DFT results

Si substituting for Al at the coincidence interface of Al-terminated θ-CuAl2(001) with Ti(0001), one solute atom per 1.08 nm², matched at 3:15 surface cells, rotated by 15°, Ti strained by 0.1% and -3.6% / r²SCAN (remark: not checked against measurements; an idealized interface, with no sites tried inside the Ti; the partner has distorted; may depend strongly on the coverage; the host has moments that may be an artifact; the interface was relaxed in a higher electronic state; the fracture surfaces are metastable; the conductor would break within itself first) / free-surface segregation energy from a substitutional site in bulk CuAl2, solute on the Ti fracture surface (negative if bound): -0.71 eV